Q: What does rev-vdW-DF2 give for SiH$_3$SiH$_2$(ads) on the mixed Si–Ti termination of C54-TiSi$_2$(131) (unit cell edges a < b < c) (remark: an adsorbate has partly split)?
A: The minimum Si(ads)-Si(surf) bond distance is 2.51 Å, the minimum adsorbate–surface Si–Ti distance is 2.51 Å, the minimum adsorbate–surface H–Ti distance is 1.88 Å, the largest Si-H bond length inside the adsorbate is 1.68 Å and the silicon–silicon bond length in the adsorbate is 2.82 Å.

Task: estimate the rev-vdW-DF2 result for SiCl* on Si-terminated tetragonal MoSi$_2$(112) with O* preadsorbed at 14.5 nm⁻² (periodic surface cell of 1.24 square nanometres) (remark: the surface itself rearranges; the layer rearranges into a higher form than its reference, and a lower one may exist; the layer has a lower arrangement that the search missed; may include a further rebuilding of the surface).
Answer: minimum Si(ads)-Si(surf) bond distance 2.37 Å and Si–Cl bond distance in the adsorbate 2.10 Å

Q: What does rev-vdW-DF2 give for SiF$_2$/NiSi(010), clean surface, Pnma setting (b shortest) (associative (non-dissociative) adsorption at 0.89 nm⁻²) (remark: the thin slab distorts; the surface is metastable, as it has a lower form; at best metastable, as a reacted form is lower in r2SCAN+rVV10)?
A: The shortest interfacial Si–Si bond (adsorbate–surface) is 2.36 Å.

Q: What does rev-vdW-DF2 give for SiH$_2$SiH$_2$ adsorbate on NiSi$_2$(111), Si-terminated?
A: The minimum Si(ads)-Si(surf) bond distance is 2.36 Å, the Si–H bond distance in the adsorbate is 1.50 Å and the silicon–silicon bond length in the adsorbate is 2.38 Å.